A neutral Pt vacancy in Pr₇Pt₃ (P6₃mc) was studied in r²SCAN (remark: 4f moments left out), where its change in net magnetic moment per vacancy equals 0.98 μB.
A neutral C vacancy in Nb2GeC MAX phase (P63/mmc) was studied in r²SCAN, where its change in net magnetic moment per vacancy equals 0.00 μB.
A neutral Zr vacancy in half-Heusler ZrNiSn (F-43m) was studied in r²SCAN, where its change in net magnetic moment per vacancy equals 2 μB.
A neutral As vacancy in Cu₃AsTe₄ (I-42m) was studied in r²SCAN, where its change in net magnetic moment per vacancy equals 0.00 μB.
Within r²SCAN, a neutral Se vacancy in AgGa₂AsSe₂ (I-4m2) is found to have a change in net magnetic moment per vacancy of 0.00 μB.
A neutral Pt vacancy in PtAsS (P213) was studied in r²SCAN, where its change in net magnetic moment per vacancy equals 0.00 μB.
Within r²SCAN, a neutral N vacancy in Ca7SiN6 (Pbcn) is found to have a change in net magnetic moment per vacancy of 1 μB.
Within r²SCAN, a neutral La vacancy in La₂ReO₅ (I4/m) is found to have a change in net magnetic moment per vacancy of 1 μB.
A neutral Sc vacancy in Sc₂SiSe (I4₁/amd) was studied in r²SCAN, where its change in net magnetic moment per vacancy equals 0.00 μB.
Within r2SCAN+rVV10, a neutral Ga vacancy in Ba₂Ga₃Ge (Pmm2) is found to have a change in net magnetic moment per vacancy of 0.00 μB.
A neutral Cu vacancy in sulvanite-type Cu₃TaSe₄ was studied in r²SCAN, where its change in net magnetic moment per vacancy equals 0.00 μB.
Within r2SCAN+U, a neutral Cr vacancy in NaCrSi2O6 (C2/c) is found to have a change in net magnetic moment per vacancy of -6 μB.
A neutral Zr vacancy in CdI2-type ZrSe₂ was studied in r2SCAN+rVV10, where its change in net magnetic moment per vacancy equals 0.00 μB.
Within r2SCAN+rVV10, a neutral In vacancy in In₄As₃S (I-42m) is found to have a change in net magnetic moment per vacancy of 0.00 μB.
Within r²SCAN, a neutral In vacancy in IrCdIn (Pmmm) is found to have a change in net magnetic moment per vacancy of 0.00 μB.
A neutral Ag vacancy in Ag₂MgGeSe₄ (I-4) was studied in r²SCAN, where its change in net magnetic moment per vacancy equals 0.00 μB.
A neutral Cu vacancy in RbEr₂Cu₃Se₅ (Cmcm) was studied in r²SCAN (remark: 4f moments left out), where its change in net magnetic moment per vacancy equals 0.00 μB.
A neutral Mo vacancy in TaMoO₄ (Cmmm) was studied in r2SCAN+U, where its change in net magnetic moment per vacancy equals 0.00 μB.
A neutral Sb vacancy in YSb₃S₆ (P2₁/m) was studied in r2SCAN+rVV10, where its change in net magnetic moment per vacancy equals 0.00 μB.
A neutral O vacancy in Cs₂V₄O₉ (I-42d) was studied in r²SCAN, where its change in net magnetic moment per vacancy equals 2 μB.
Within r2SCAN+U, a neutral O vacancy in AgMn₆(P₃O₁₀)(P₂O₇)₂ (P2₁/m) is found to have a change in net magnetic moment per vacancy of 0.00 μB.
Within r2SCAN+rVV10, a neutral Se vacancy in Mg2SnSe4 (Pnma) is found to have a change in net magnetic moment per vacancy of 0.00 μB.
A neutral O vacancy in Sr2CaIrO6 (P21/c) was studied in r²SCAN, where its change in net magnetic moment per vacancy equals 1.06 μB.
A neutral Al vacancy in Au₂HfAl (Fm-3m) was studied in r²SCAN, where its change in net magnetic moment per vacancy equals 0.00 μB.
A neutral Bi vacancy in NaLiBi (Pmmn) was studied in r2SCAN+rVV10, where its change in net magnetic moment per vacancy equals 0.00 μB.
A neutral Cu vacancy in Cu7Ag3 (P4/mmm) was studied in r²SCAN, where its change in net magnetic moment per vacancy equals 0.00 μB.
Within r²SCAN, a neutral Pt vacancy in BiPtS (P2₁3) is found to have a change in net magnetic moment per vacancy of 0.00 μB.
Within r²SCAN, a neutral Cr vacancy in YCrO₄F (P2₁/c) is found to have a change in net magnetic moment per vacancy of 0.00 μB.
A neutral Y vacancy in LuYO₂(O₂) (Cm) was studied in r²SCAN, where its change in net magnetic moment per vacancy equals 3 μB.
Within r2SCAN+U, a neutral O vacancy in MgNiGe₂O₆ (R3) is found to have a change in net magnetic moment per vacancy of 0.00 μB.
Within r2SCAN+rVV10, a neutral Ag vacancy in Ag₂GeSeS₂ (Imm2) is found to have a change in net magnetic moment per vacancy of 0.00 μB.
Within r2SCAN+rVV10, a neutral Cd vacancy in thiogallate-type CdAl₂Se₄ is found to have a change in net magnetic moment per vacancy of 2 μB.